{"compound": "tetragonal SnMgK₂Te₄", "space_group": "I4̄2m", "method": "SOGGA", "lowest ω_opt(Γ) (< 0 if imaginary) [cm-1]": 45.57}
{"compound": "tetragonal AgRh₂Y₃", "space_group": "P4/mmm", "method": "MACE-MPA-0 (machine-learned potential)", "lowest ω_opt(Γ) (< 0 if imaginary) [cm-1]": 57.23}
{"compound": "monoclinic Sn₄TiS₅Se₅", "space_group": "Cm", "method": "PET-OMAD-S+D3(BJ) (machine-learned potential)", "remark": "doubtful: it relaxed to a cell whose proportions differ from the given one's by over 8%", "lowest ω_opt(Γ) (< 0 if imaginary) [cm-1]": 36.26}
{"compound": "Nb2Mo3", "space_group": "P4/mmm", "method": "PET-OMAD-S (machine-learned potential)", "lowest ω_opt(Γ) (< 0 if imaginary) [cm-1]": 50.14}
{"compound": "tetragonal Ru₄TaTi₃", "space_group": "P4/mmm", "method": "GGA-PBEsol", "lowest ω_opt(Γ) (< 0 if imaginary) [cm-1]": 74.89}
{"compound": "rhombohedral Al₂NP", "space_group": "R3m", "method": "MACE-MPA-0 (machine-learned potential)", "lowest ω_opt(Γ) (< 0 if imaginary) [cm-1]": 157.8}
{"compound": "tetragonal InAgAu", "space_group": "I4mm", "method": "GGA-PBEsol", "lowest ω_opt(Γ) (< 0 if imaginary) [cm-1]": 95.05}
{"compound": "hexagonal Sn₂FeY₆", "space_group": "P6̄2m", "method": "PET-OMat-S (machine-learned potential)", "lowest ω_opt(Γ) (< 0 if imaginary) [cm-1]": 76.37}
{"compound": "LaScPd2Ga2", "space_group": "P-3m1", "method": "GGA-PBEsol", "lowest ω_opt(Γ) (< 0 if imaginary) [cm-1]": 76.40}
{"compound": "tetragonal Cu₈Ti", "space_group": "I4/mmm", "method": "EAM (force field)", "lowest ω_opt(Γ) (< 0 if imaginary) [cm-1]": 102.3}
{"compound": "monoclinic Sr₂ZnPBi", "space_group": "P2₁/m", "method": "N12", "lowest ω_opt(Γ) (< 0 if imaginary) [cm-1]": 33.98}
{"compound": "tetragonal WTa₈", "space_group": "I4/mmm", "method": "GGA-PBEsol", "lowest ω_opt(Γ) (< 0 if imaginary) [cm-1]": 81.75}